formula & symmetry & theory & magnetic moment [Bohr magnetons per atom] \\
\hline
monoclinic Y2Fe2Ga2C & C2/m, monoclinic & PBEsol & 0.00 \\
cubic antiperovskite Sr3SbN & - & r2SCAN & 0.00 \\